{"compound": "Ti8C4N3O", "space_group": "R-3m", "method": "HISS", "density of states N(E) averaged over approximately EF ± 0.4 eV [states/eV per atom]": 0.238}
{"compound": "AgCl (silver monochloride)", "space_group": "R3m", "method": "GGA-PBEsol", "ΔHf [eV per atom]": -0.4, "lab value": "AgCl (Fm-3m): formation enthalpy -0.6583 eV/atom (298.15 K)"}
{"compound": "Sr2La2O5", "space_group": "Cmce", "method": "GGA-PBEsol", "cell volume per atom [Å³ per atom]": 16}
{"compound": "Y2PTe", "space_group": "R3m", "system": "La incorporated on the Y sublattice (3-fold site), 1 out of 14", "method": "vdW-DF3-opt1", "density of states N(E) averaged over approximately EF ± 0.4 eV [states/eV per atom]": 0.445}
{"compound": "Ti2Pd3Te8Se2", "space_group": "P3m1", "system": "neutral Te vacancy (site 8 of 8), 45-site supercell, all Δμ = 0 relative to the elemental phases", "method": "r2SCAN+D3(BJ)", "energy of formation [eV]": 1.8}
{"compound": "HgZn3S3Te", "space_group": "R3m", "system": "neutral S vacancy (site 1 of 3), 32-atom cell, from the pure elements", "method": "GGA-PBEsol", "remark": "doubtful", "energy of formation [eV]": 1.8}
{"compound": "SrPdPb3", "space_group": "Fmm2", "method": "GGA-PBEsol", "cell volume per atom [Å³ per atom]": 29}
{"compound": "LuRhSn", "space_group": "P31m", "system": "Pt substituting for Rh (next to 6 Lu and 3 Sn), 1 in 9", "method": "r2SCAN+SOC", "density of states N(E) averaged over approximately EF ± 0.4 eV [states/eV per atom]": 0.478}
{"compound": "SrAu6Si", "space_group": "R-3m", "method": "vdW-DF2", "density of states N(E) averaged over approximately EF ± 0.2 eV [states/eV per atom]": 0.329}
{"compound": "Pb6Cd2SeTe7", "space_group": "Pm", "system": "neutral Pb-on-Cd antisite defect (next to 6 Te), 32-site supercell, all Δμ = 0 relative to the elemental phases", "method": "r²SCAN", "energy of formation [eV]": -0.2}
{"compound": "CaSnO3 (calcium metastannate)", "space_group": "R-3", "system": "Cd incorporated on the Sn sublattice, 1 out of 6", "method": "GGA-PBEsol", "total spin moment ms of the cell [Bohr magnetons]": 2, "largest atomic spin magnetic moment [Bohr magnetons]": 0.204}
{"compound": "InAl5PAs5", "space_group": "Cm", "method": "PET-OMat-S (machine-learned potential)", "Voigt–Reuss–Hill shear modulus [GPa]": 37.82, "VRH-averaged elastic modulus E [GPa]": 95.17, "νH": 0.258, "empirical Vickers hardness estimate [GPa]": 5.711, "longitudinal acoustic velocity (polycrystalline average) [km s⁻¹]": 5.537, "transverse wave speed cT in a polycrystalline solid [km s⁻¹]": 3.161}